Simulation summary

crystal  symmetry  case  functional  remark  result
F-terminated amorphous HfO2 (6.7 F nm⁻²)  -  surface Hf atom (bonded to 3 O and 3 F, and to O of the adsorbate; 2.7 Å below the adsorbate-free surface's top heavy atom) beside intact adsorbed acetic acid, 0.84 nm⁻² coverage  HSE06 ΔSCF on r2SCAN+rVV10 geometries  its lab check passed, but had no case like this; one small patch, and a learned potential made the glass; the surface is metastable, as it has a lower form; its calibration, in a metal, may not carry over; at best metastable, as a reacted form is lower; a bond of the surface opens; less sure for a transition metal in a compound  core-level Hf 4f7/2 binding energy (from the vacuum level of the adsorbate-free surface, calibrated to one measured line) 22.60 eV
amorphous Ga-Zn-O with Ga:Zn = 1:5  -  O atom (bonded to 1 Ga and 3 Zn; 3.81 Å from the defect) at interstitial H (charge +1; as a hydroxyl; nearest metals Zn at 2.5 Å, Ga at 2.5 Å, Zn at 2.5 Å, Zn at 2.6 Å and Zn at 2.7 Å)  r²SCAN  such values missed their lab check; a learned potential made the glass  quadrupole coupling C_Q of ¹⁷O -2.89 MHz; field-gradient asymmetry η 0.38
V2AlC  P63/mmc  Ti on V's site  r²SCAN  -  magnetic moment of Ti 0 μB; relaxation volume 3.3 Å³; shortest Ti-C distance 2.07 Å
titanium monosilicide  No. 62  brittle cleavage parallel to the (011) crystallographic plane, isotypic with FeB, axes ordered b < c < a, fracture between layers 0.62 Å apart, Si exposed on both fracture faces  r2SCAN+rVV10 on r2SCAN geometries  not checked against measurements; r2SCAN probably overstates the clean faces' magnetism  relaxed work of separation (both faces together, in the 1×1 cell) 4.81 J/m²; rigid work of separation (both faces together, unrelaxed) 4.97 J/m²; peak traction (in rigid separation, estimated at r2SCAN's peak opening) 34.1 GPa
clean monoclinic ZrO2(-111) surface  -  C atom (bonded to H and 2 C; one of 4 alike) of intact adsorbed MgCp2, 0.75 nm⁻² coverage  HSE06 ΔSCF on r2SCAN+rVV10 geometries  its lab check passed, but had no case like this; partly dissociated, with a bond stretched by over 18%  core-level C 1s binding energy (from the vacuum level of the adsorbate-free surface, calibrated to one measured line) 289.12 eV
InGaZnO4 (R3m) doped with boron to 7.7×10²⁰ atoms/cm³ (6.25% of the zinc sites)  -  ordered uncharged dopants of point symmetry m, crystal with separate gallium and zinc layers, r2SCAN-optimized lattice of the undoped material, spin-orbit effects ignored  TASK on r2SCAN geometries  not checked against measurements; another form is close in energy, and other methods may prefer it  Fermi level above the conduction band edge (undoped host with as many electrons in jellium) 0.925 eV
amorphous In-Ga-O with In:Ga = 1:1  -  O atom (bonded to 2 In and 1 Ga; to 3 In and 1 Ga without the defect; 1.94 Å from the defect) at an O vacancy (charge +2; the missing O was bonded to 2 In and 1 Ga; nearest metals In at 2.1 Å, In at 2.7 Å, Ga at 3.0 Å, Ga at 3.0 Å and Ga at 3.2 Å)  LAK on r2SCAN geometries  such values missed their lab check; a learned potential made the glass; includes a lasting rearrangement of the glass  quadrupole coupling C_Q of ¹⁷O 4.49 MHz
diamond cubic Si  Fd-3m  Al on Si's site next to Zn on Si's site, net spin 1 μB at charge 0 and 0 μB at charge -1  HSE06  -  transition level above valence band (0/-1) 0.19 eV; transition level below conduction band (0/-1) 0.94 eV
Y/V co-substituted rutile TiO2 (1 Y and 1 V per 16 f.u., each replacing one Ti)  -  T = 0 K, single domain, strain fixed at the zero-stress geometry, most favorable configuration found, SG Cm, ideal rutile cell axes, a ≤ b  PBEsol  the same calculation in r2SCAN+rVV10 missed its lab check; the rutile cell can't hold a distortion that may lower it; the cell is polar, so this may be a frozen ferroelectric's response; its symmetry isn't settled; undoped rutile TiO2 comes out much too soft  lowest principal static permittivity 75.6; lower bound on the middle principal static permittivity 230; highest principal static permittivity 304
4H-silicon carbide  -  N–N complex (N_C–N_i), lowest-energy structure taken separately for each charge  DD-r2SCAN  its two charges lie on unlike sites or axes; not checked against measurements  transition level above valence band (+1/0) 0.96 eV; pressure coefficient of the transition level's height above the valence band (+1/0) 6 meV/GPa; pressure coefficient of the transition level's depth below the conduction band (+1/0) -3 meV/GPa
CO loss from RuCl2(CO)3* to give RuCl2(CO)2* and CO* on Ru(0001) with a pre-existing adlayer of 7.9 CO per nm²  -  periodic surface cell of 1.02 square nanometres  harmonic transition-state theory on optB88-vdW//rev-vdW-DF2  the same calculation in rev-vdW-DF2 missed its lab check on clean surfaces' barriers; may be too fast, as any rise to the separated fragments isn't counted  log10 of the forward rate constant in s⁻¹ (200 °C) 7.5; log10 of the forward rate constant in s⁻¹ (300 °C) 8.4; log10 of the forward rate constant in s⁻¹ (400 °C) 9.0; log10 of the reaction probability per collision from the gas (300 °C, if the layer doesn't block it) 0.0
the reaction Si2H6* → SiH3SiH2* + H* on Si-terminated tetragonal MoSi2(112) precovered with 1.8 C6H6 per nm²  -  1.65 nm² cell  rev-vdW-DF2  this method missed its lab check on clean surfaces' barriers; DFT didn't follow the whole path; the clean surface's cell may differ in width; it binds differently on the clean surface  energy of the transition state less that on the clean surface, both relative to the gas -0.17 eV